According to transition-state theory on rev-vdW-DF2//r2SCAN+rVV10, the reaction Hf(NMe2)4 → C8H23HfN4* + H* (by C-H scission, on the surface's metal atoms; Hf(NMe2)4 = tetrakis(dimethylamido)hafnium) at a full inhibitor layer of butanethiol (bound by BuSH → C4H9S* + ½ H2; 5.0 per nm²), less one molecule per cell, on Mo(110), with half a layer of O in threefold hollows (2×1) (1.82 nm² cell, gas at 10 Pa) (remark: not checked against measurements; a product has no bond to the surface, and might desorb; an unconfirmed saddle; assumes that the H is carried off; the inhibitors move aside, over an unknown barrier; the reference layer relaxed to a lower form; with estimated vibrations) has a log₁₀ of the net reaction rate per surface site (s⁻¹) at 150 °C, side reactions ignored of -21.2, a log₁₀ of the net reaction rate per surface site (s⁻¹) at 250 °C, side reactions ignored of -18.6 and a log₁₀ of the net reaction rate per surface site (s⁻¹) at 350 °C, side reactions ignored of -16.8.
At the transition-state theory on optB88-vdW//r2SCAN+rVV10 level, the reaction [C6H6N]* + SiH2(NEt2)2 → NEt2* + [C6H6N]SiH2(NEt2) (SiH2(NEt2)2 = bis(diethylamino)silane) at a full inhibitor layer of aniline (bound by aniline → C6H6N* + ½ H2; 5.4 per nm²) on clean copper (111) surface (supercell area 1.48 nm², p_gas = 10 Pa) (remark: not checked against measurements; a higher saddle may lie on the way; a surface atom is drawn up, over an unknown barrier; an unconfirmed saddle; the separated products may be too high; the top may be a constrained point on the way into the layer; with estimated vibrations) shows a log₁₀ of the net reaction rate per surface site (s⁻¹) at 150 °C, side reactions ignored of -25.2, a log₁₀ of the net reaction rate per surface site (s⁻¹) at 250 °C, side reactions ignored of -20.1 and a log₁₀ of the net reaction rate per surface site (s⁻¹) at 350 °C, side reactions ignored of -16.7.
According to transition-state theory on HSE06-D3(BJ)//r2SCAN+rVV10, the reaction HfCl4 → HfCl3* + Cl* at a full inhibitor layer of butanoic acid (bound by nPrCOOH + OH* → C4H7O2* + H2O; 5.0 per nm²) on amorphous HfO2 surface with an OH density of 6.7 nm⁻² (supercell area 1.19 nm², p_gas = 10 Pa) (remark: not checked against measurements; from a constrained structure, not a true saddle; in the adsorbed product the ligand only bridges to the surface; one patch of a glass that a learned potential made; other bonds change too; the inhibitors move aside, over an unknown barrier; the product can fall back, so it assumes a further step that takes 1 s; the top may be a constrained point on the way into the layer; the top of the way in, as none of the reaction's own was located; with estimated vibrations) has a log₁₀ of the net reaction rate per surface site (s⁻¹) at 150 °C, side reactions ignored of -9.6, a log₁₀ of the net reaction rate per surface site (s⁻¹) at 250 °C, side reactions ignored of -8.0 and a log₁₀ of the net reaction rate per surface site (s⁻¹) at 350 °C, side reactions ignored of -7.6.
According to transition-state theory on r2SCAN+rVV10, the reaction O-H* + SiH2I2 → O-SiHI2* + H2 at a full inhibitor layer of (dimethylamino)trimethylsilane (bound by SiMe3(NMe2) + H* → SiC3H9* + C2H7N; 2.8 per nm²), less one molecule per cell, on amorphous SiO2 surface with an OH density of 4.1 nm⁻² (supercell area 1.45 nm², p_gas = 10 Pa) (remark: not checked against measurements; a higher saddle may lie on the way; an unconfirmed saddle; one patch of a glass that a learned potential made; the slab has a lower form; with estimated vibrations) has a log₁₀ of the net reaction rate per surface site (s⁻¹) at 250 °C, side reactions ignored of -13.8, a log₁₀ of the net reaction rate per surface site (s⁻¹) at 400 °C, side reactions ignored of -10.9 and a log₁₀ of the net reaction rate per surface site (s⁻¹) at 550 °C, side reactions ignored of -9.1.
According to transition-state theory on optB88-vdW//r2SCAN+rVV10, the reaction Co(C5H5)* + H2 → CoH(C5H5)* + H* (with that H on an atom that held the fragment) on TiN(111), with a full layer of O in the places of the next N, and H on one O in three, carrying the product of O-H* + CoCp2 → O-Co(C5H5)* + CpH (supercell area 0.93 nm², p_gas = 10 Pa) (remark: not checked against measurements; the precursor's own reaction is doubtful; the product can fall back, so it assumes a further step that takes 1 s; the reference surface isn't in its lowest form; with estimated vibrations) has a log₁₀ of the net reaction rate per surface site (s⁻¹) at 150 °C, side reactions ignored of -15.8, a log₁₀ of the net reaction rate per surface site (s⁻¹) at 250 °C, side reactions ignored of -15.1, a log₁₀ of the net reaction rate per surface site (s⁻¹) at 350 °C, side reactions ignored of -14.7 and a log₁₀ of the net reaction rate per surface site (s⁻¹) at 450 °C, side reactions ignored of -14.3.
According to transition-state theory on rev-vdW-DF2//r2SCAN+rVV10, the reaction Ru(EtCp)2 → C14H17Ru* + H* (by C-H scission; Ru(EtCp)2 = bis(ethylcyclopentadienyl)ruthenium) at a full inhibitor layer of phenylphosphonic acid (bound by PhPO3H2 → PC6H6O3* + ½ H2; 1.9 per nm²) on clean ruthenium (0001) surface (supercell area 1.57 nm², p_gas = 10 Pa) (remark: not checked against measurements; assumes that the H is carried off; with estimated vibrations) has a log₁₀ of the net reaction rate per surface site (s⁻¹) at 150 °C, side reactions ignored of -11.1, a log₁₀ of the net reaction rate per surface site (s⁻¹) at 250 °C, side reactions ignored of -9.3 and a log₁₀ of the net reaction rate per surface site (s⁻¹) at 350 °C, side reactions ignored of -8.0.
At the transition-state theory on optB88-vdW//r2SCAN+rVV10 level, the reaction Hf(NMe2)4 → C8H23HfN4* + H* (by C-H scission; Hf(NMe2)4 = tetrakis(dimethylamido)hafnium) at a full inhibitor layer of phenylphosphonic acid (bound by PhPO3H2 → PC6H6O3* + ½ H2; 2.0 per nm²) on clean tungsten (110) surface (supercell area 1.48 nm², p_gas = 10 Pa) (remark: not checked against measurements; an unconfirmed saddle; assumes that the H is carried off; other bonds change too; the true top may be higher; with estimated vibrations) shows a log₁₀ of the net reaction rate per surface site (s⁻¹) at 150 °C, side reactions ignored of 4.1, a log₁₀ of the net reaction rate per surface site (s⁻¹) at 250 °C, side reactions ignored of 3.7 and a log₁₀ of the net reaction rate per surface site (s⁻¹) at 350 °C, side reactions ignored of 2.2.
According to transition-state theory on rev-vdW-DF2//r2SCAN+rVV10, the reaction O-[C5H13O2Si]* + MoCl5 → O-MoCl4* + [C5H13O2Si]Cl* at a full inhibitor layer of trimethoxy(propyl)silane (bound by Si(nPr)(OMe)3 + H* → SiC5H13O2* + CH4O; 2.3 per nm²), less one molecule per cell, on hydroxylated m-ZrO2(-111) slab carrying 4.5 bridging OH per nm² (supercell area 1.33 nm², p_gas = 10 Pa) (remark: not checked against measurements; an unconfirmed saddle; other bonds change too; the product can fall back, so it assumes a further step that takes 1 s; with estimated vibrations) has a log₁₀ of the net reaction rate per surface site (s⁻¹) at 250 °C, side reactions ignored of 3.1, a log₁₀ of the net reaction rate per surface site (s⁻¹) at 400 °C, side reactions ignored of 1.5 and a log₁₀ of the net reaction rate per surface site (s⁻¹) at 550 °C, side reactions ignored of -1.2.
According to transition-state theory on optB88-vdW//r2SCAN+rVV10, the reaction Ru(EtCp)* + H2 → RuH* + EtCpH on AlN(0001), with NH2 on three in four of the top Al atoms and NH3 on the rest, carrying the product of N-H* + Ru(EtCp)(dmpd) → N-Ru(EtCp)* + Hdmpd (1.00 nm² cell, gas at 10 Pa) (remark: not checked against measurements; a lower path may exist; a structure isn't fully relaxed; the polar slab has an unscreened field; the precursor's own reaction is doubtful; the product can fall back, so it assumes a further step that takes 1 s; the saddle covers only part of the step; the saddle may be that of another motion) has a log₁₀ of the net reaction rate per surface site (s⁻¹) at 150 °C, side reactions ignored of -22.5, a log₁₀ of the net reaction rate per surface site (s⁻¹) at 250 °C, side reactions ignored of -20.2, a log₁₀ of the net reaction rate per surface site (s⁻¹) at 350 °C, side reactions ignored of -17.9 and a log₁₀ of the net reaction rate per surface site (s⁻¹) at 450 °C, side reactions ignored of -14.5.
At the transition-state theory on ωB97M-V//r2SCAN+rVV10 level, the reaction [C6H5N]H* + InCp → [C6H5N]In* + CpH (InCp = (cyclopentadienyl)indium) at a full inhibitor layer of aniline (bound by aniline + OH* → C6H6N* + H2O; 4.5 per nm²) on amorphous Al2O3 surface with an OH density of 7.2 nm⁻² (supercell area 1.11 nm², p_gas = 10 Pa) (remark: not checked against measurements; from a constrained structure, not a true saddle; one patch of a glass that a learned potential made; the final products' energy is unknown; the slab has a lower form; with estimated vibrations) shows a log₁₀ of the net reaction rate per surface site (s⁻¹) at 150 °C, side reactions ignored of -40.0, a log₁₀ of the net reaction rate per surface site (s⁻¹) at 250 °C, side reactions ignored of -32.3 and a log₁₀ of the net reaction rate per surface site (s⁻¹) at 350 °C, side reactions ignored of -27.1.